Calculated properties

wurtzite AlN in P63mc, C on N's site next to interstitial H, charge -1, spin 1/2, about Cs symmetry, nucleus: N with 4 Al at 1.87 to 1.90 Å, 2.62 Å from the atom with the most spin by hybrid DFT (HSE06) (remark: this charge is never the stable one) → net p spin on the atom (in its PAW sphere) 0.019 electrons
bare (111) face of copper, RuO4 adsorbed on a full inhibitor layer of CF3COOH (bound by CF3COOH → C2O2F3* + ½ H2; 6.1 per nm²), less one molecule per cell,, 1.48 nm² periodic slab, gas held at 10 Pa by transition-state theory on r²SCAN+rVV10 (remark: not checked against measurements; the inhibitors move aside, over an unknown barrier; with estimated vibrations) → log10 of the equilibrium fractional coverage by the intact molecule, ignoring reactions (250 °C) 0.0
a-InGaZnO (In:Ga:Zn = 1:3:2), Zn atom (neighbours O at 1.90, 1.94, 2.00 and 2.03 Å; nearest metal Ga at 2.87 Å; 4.66 Å from the defect) at an O vacancy (charge +1; the missing O was bonded to 3 Ga; nearest metals Ga at 1.7 Å, Ga at 1.8 Å, Ga at 1.9 Å, Zn at 3.5 Å and Zn at 3.5 Å) by LAK on r²SCAN geometries (remark: not checked against measurements; a learned potential made the glass; the isotropic part lacks core polarization; this form is never the stable one in HSE06) → isotropic ⁶⁷Zn hyperfine coupling 16.6 MHz, principal ⁶⁷Zn hyperfine value (smallest in size) 15.5 MHz, principal ⁶⁷Zn hyperfine value (middle in size) 16.0 MHz, principal ⁶⁷Zn hyperfine value (largest in size) 18.2 MHz
Ge solute diffusion along the fcc-Au Σ7 (321)/[-111] symmetric tilt GB by DFT-PBEsol (remark: the same calculation in r2SCAN missed its lab check; may depend on the cell's width) → activation energy in the easiest direction minus the bulk's -0.08 eV, activation energy in the easiest direction minus the bulk's, plus the segregation energy -0.70 eV